{"compound": "CaLa4Ag5", "space_group": "P4/mmm", "system": "neutral Ag-on-Ca antisite, 40-atom cell, from the pure elements", "method": "SG4", "remark": "doubtful: it includes the strain energy of another functional's geometry", "defect formation energy [eV]": 1.23}
{"compound": "MnS2", "system": "neutral S vacancy in a sheet, 36-atom cell", "method": "r2SCAN meta-GGA", "net spin magnetisation per cell [μ_B]": 38, "maximum spin magnetic moment on a single atom [μ_B]": 3.541}
{"compound": "Mo1 S8 W1 Zr2", "space_group": "Pm, no. 6", "system": "zirconium-site hafnium (site 2 of 2), 1 in 8", "method": "GFN1-xTB (tight binding)", "N(E) within ~0.4 eV of E_F [states/eV per atom]": 0.505}
{"compound": "Mn3 Nb2 Ta1", "space_group": "P4/mmm, no. 123", "system": "(110) facet, 8.6 Å film", "method": "DFT (PBEsol)", "magnetic moment [μ_B/atom]": 0.26}
{"compound": "In1 Sn5", "space_group": "Cmmm, no. 65", "system": "(010) facet, 7.2 Å film", "method": "DFT (PBEsol)", "remark": "doubtful", "surface formation energy [J/m2]": 0.52}
{"compound": "Ni2Si", "space_group": "Fm-3m", "system": "(111) surface, 6.1 Å film", "method": "r2SCAN meta-GGA", "surface formation energy [J/m2]": 1.49}
{"compound": "Ag2 Mg1 Se3 Sn1 Te1", "space_group": "Cm, no. 8", "method": "DFT-LDA", "remark": "doubtful: it includes the strain energy of another functional's geometry", "ΔE_f [eV atom⁻¹]": -0.34}
{"compound": "B1 Cu1 Ti1", "space_group": "Cmcm, no. 63", "system": "boron-site gallium, 1 in 10", "method": "HSE06 hybrid DFT", "N(E) within ~0.4 eV of E_F [states/eV per atom]": 0.248}